TiMnSb (P4/nmm), (100) surface, 4.1 Å film
functional: PBEsol+DMFT
largest lasting moment of a d shell in the paramagnet: 0.686 μB
largest instantaneous moment of a d shell: 2.045 μB
mass enhancement of the quasiparticles: 1.692

IrCo2 (P-6m2), (11-20) surface, 3.9 Å film
functional: PBEsol+DMFT
remark: not the ground state
largest lasting moment of a d shell in the paramagnet: 1.439 μB
largest instantaneous moment of a d shell: 1.818 μB
mass enhancement of the quasiparticles: 3.508

Co2 Fe1 Mn1 Ni4 (P4/mmm)
functional: PBEsol+DMFT
largest lasting moment of a d shell in the paramagnet: 3.095 μB
largest instantaneous moment of a d shell: 3.376 μB

Ge3 Mn12 Si1 (Pm3̄m)
functional: PBEsol+DMFT
largest lasting moment of a d shell in the paramagnet: 2.959 μB
largest instantaneous moment of a d shell: 3.248 μB

Cr1 Mn1 Nb2 (Fm3̄m), (110)-oriented surface, slab thickness = 6.5 Å
functional: PBEsol+DMFT
largest lasting moment of a d shell in the paramagnet: 1.685 μB
largest instantaneous moment of a d shell: 2.588 μB
mass enhancement of the quasiparticles: 2.210

In1 Ni5 Te1 (P4/mmm)
functional: PBEsol+DMFT
largest lasting moment of a d shell in the paramagnet: 0.087 μB
largest instantaneous moment of a d shell: 0.996 μB

Rb2KRhCl6 (P-3m1)
functional: PBEsol+DMFT
largest lasting moment of a d shell in the paramagnet: 0.013 μB
largest instantaneous moment of a d shell: 1.083 μB

Ba1 Co2 Si2, thin film exposing the (101) face, approximately 11 Å thick, indexed in the ordered unit cell, with Pb on the outermost Si sites
functional: PBEsol+DMFT
largest lasting moment of a d shell in the paramagnet: 0.406 μB
largest instantaneous moment of a d shell: 1.434 μB
mass enhancement of the quasiparticles: 1.444

Ba1 Cu1 K2 N6 O12 (Fmmm), Ba(K)⁰, 44-atom simulation cell
functional: PBEsol+DMFT
largest lasting moment of a d shell in the paramagnet: 0.173 μB
largest instantaneous moment of a d shell: 0.440 μB

Fe5 Pt2 Rh1 (I4/mmm), Ag(Rh), 1 out of 4
functional: PBEsol+DMFT
largest lasting moment of a d shell in the paramagnet: 2.290 μB
largest instantaneous moment of a d shell: 2.647 μB

MgZn2-type HfFe₂, Sc(Hf), 1 out of 12
functional: PBEsol+DMFT
largest lasting moment of a d shell in the paramagnet: 0.751 μB
largest instantaneous moment of a d shell: 1.938 μB

L12 Fe₃Ga, Sc(Ga), 1 out of 8
functional: PBEsol+DMFT
largest lasting moment of a d shell in the paramagnet: 1.661 μB
largest instantaneous moment of a d shell: 2.263 μB

Z-phase NbCrN, (101)-oriented surface, slab thickness = 8.3 Å
functional: PBEsol+DMFT
largest lasting moment of a d shell in the paramagnet: 1.322 μB
largest instantaneous moment of a d shell: 2.494 μB
mass enhancement of the quasiparticles: 1.652

A15 Nb3Al (Pm-3n), Ga substituting for Al, 25% Ga
functional: PBEsol+DMFT
largest lasting moment of a d shell in the paramagnet: 0.183 μB
largest instantaneous moment of a d shell: 1.742 μB

S3 Se1 V1 W1 (P3m1), Seᵢ⁰, 36-atom simulation cell
functional: PBEsol+DMFT
largest lasting moment of a d shell in the paramagnet: 0.518 μB
largest instantaneous moment of a d shell: 1.843 μB

Ba2 O5 Ti2 (P4/mmm)
functional: PBEsol+DMFT
largest lasting moment of a d shell in the paramagnet: 0.231 μB
largest instantaneous moment of a d shell: 1.312 μB